LAK with a full core hole on r²SCAN geometries gives an O atom (neighbours Zn at 1.97 Å (which has 4 O), In at 2.07 Å (6 O), In at 2.14 Å (5 O)) in low-density amorphous InGaZnO₄ (5.24 g/cm³) (defect-free, quenched sample 3, 1 eV broadening, energy scale calibrated to ZnO's measured peak) (remark: such values missed their lab check; a learned potential made the glass) an onset of the O K-edge absorption (where the cross-section reaches 0.25 Mb) of 530.90 eV, a centroid of the O K-edge absorption (over 528 to 548 eV) of 538.42 eV, a peak energy of the O K-edge absorption (1st of 5 peaks) of 532.3 eV, a peak energy of the O K-edge absorption (2nd of 5 peaks) of 537.6 eV, a peak energy of the O K-edge absorption (3rd of 5 peaks) of 542.2 eV and a peak energy of the O K-edge absorption (4th of 5 peaks) of 544.7 eV.